| compound | case | functional | remark | result |
|---|---|---|---|---|
| Zr-site-substituted SrZrO3 in the perovskite structure (4 Sn per 8 f.u.) | one SQS supercell relaxed to zero stress, P-1 symmetry | DFT (LDA) | not checked against measurements | calculated energy gap 3.51 eV |
| Y/Mo-codoped ZrO2 in the antipolar Pbca phase, 6.25 cation% Y and 3.12 cation% Mo | σ = 0, single SQS configuration, Zr29Y2MoO64 | DFT (PBEsol) | not checked against measurements | calculated energy gap (counting any defect levels) 1.99 eV |
| substoichiometric polar Pca2_1 Hf0.5Zr0.5O2 with uncompensated oxygen vacancies occupying 1.56% of the O sublattice | Hf16Zr16O63 SQS supercell, one configuration, matched to the polar phase's (001) plane at 0% biaxial strain, own lowest-energy orientation | HSE06 on r2SCAN+rVV10 geometries | not checked against measurements | calculated energy gap (counting any defect levels) 2.41 eV |
| zb-ZnO:Hf with Hf on 4.17% of cation sites and compensating cation vacancies on 4.17% | σ = 0, single SQS configuration, Zn44Hf2O48 | DFT (PBEsol) | the same calculation in HSE06 missed its lab check | calculated energy gap (counting any defect levels) 0.48 eV |
| Gd-doped antipolar orthorhombic Pbca Hf0.5Zr0.5O2 with 12.5% Gd on the cation sites and 3.12% charge-compensating O vacancies on the O sites | Hf14Zr14Gd4O62 SQS supercell, one configuration, matched to the polar phase's (111) plane at 0% biaxial strain, own lowest-energy orientation | r2SCAN+rVV10 | not checked against measurements; 4f levels left out | calculated energy gap (counting any defect levels) 4.19 eV |
| P42/nmc-phase Hf0.25Zr0.75O2 whose cation sites are 6.25% Ca and whose O sites are 3.12% vacant, the vacancies compensating the dopant | σ = 0, single SQS configuration, Zr23Hf7Ca2O62 | hybrid DFT (HSE06) | not checked against measurements; the tetragonal cell is distorted, and is tetragonal only on average | calculated energy gap (counting any defect levels) 5.61 eV |
| wurtzite-phase GaN in which phosphorus occupies 4.17% of the anion positions | mechanically free, Ga48P2N46 cell, homogeneous polarity inversion along the layered hexagonal pathway | HSE06 on r2SCAN+rVV10 geometries | - | calculated energy gap (at the transition state) 2.48 eV |
| ZrO2:Ga (6.25 cat%) in the monoclinic P21/c phase with compensating V_O on 1.56% of sites | Zr30Ga2O63 SQS supercell, one configuration, matched to the polar phase's (001) plane at +1% biaxial strain, own lowest-energy orientation | DFT (PBEsol) | not checked against measurements | calculated energy gap (counting any defect levels) 3.58 eV |
| perovskite SrHfO3 with 1 Zn for Hf and 2 Nb for Hf in 8 formula units | lowest arrangement found, stress-free, space group P-1 | r2SCAN+rVV10 | not checked against measurements | calculated energy gap 2.71 eV |
| 180°-twisted CdI2 bilayer with AbC AcB stacking | sites labeled bottom to top, uppercase for anions and lowercase for cations | HSE06 on r2SCAN+rVV10 geometries | not checked against measurements | calculated energy gap 3.29 eV |
| Sn-doped wurtzite ZnO with Sn on 4.17% of cation sites and charge-compensating vacancies on 4.17% of cation sites | zero external stress, single Zn44Sn2O48 SQS cell, lowest-lying free (unconstrained) switching path found, 48-f.u. cell | HSE06 on r2SCAN+rVV10 geometries | - | calculated energy gap (at the transition state) 2.22 eV |
| rock salt AlN with Sr on 4.17% of the cation sites and Hf on 4.17% of the cation sites | stress-free, one quasi-random Al44Sr2Hf2N48 cell | DFT (r2SCAN) | the same calculation in HSE06 missed its lab check | calculated energy gap (counting any defect levels) 3.30 eV |
| bilayer of GaSe-type GaInS2 (S-In-Ga-S from the bottom) on GaSe-type GaInS2 (S-Ga-In-S from the bottom) in AbbA CbbC stacking | sites labeled bottom to top, uppercase for anions and lowercase for cations | optB86b-vdW | not checked against measurements | calculated energy gap 1.48 eV |
| AbbA BccB-stacked GaSe-type In2SeTe bilayer, upper layer Se-In-In-Te and lower layer Te-In-In-Se from the bottom | sites labeled bottom to top, uppercase for anions and lowercase for cations | rev-vdW-DF2 | not checked against measurements | calculated energy gap 0.76 eV |
| layered hexagonal GaN co-doped with 16.7 cat% Zn and 16.7 cat% Zr, held flat | lattice-matched in plane to wurtzite (0001), biaxially strained by +2%, one SQS supercell (Ga32Zn8Zr8N48) | DFT (LDA) | the same calculation in HSE06 missed its lab check | calculated energy gap (counting any defect levels) 1.35 eV |
| zinc blende ZnO with Li on 25% of the cation sites and In on 25% of the cation sites | stress-free, one quasi-random Zn24Li12In12O48 cell | HSE06 on r2SCAN+rVV10 geometries | this method missed its lab check | calculated energy gap (counting any defect levels) 1.68 eV |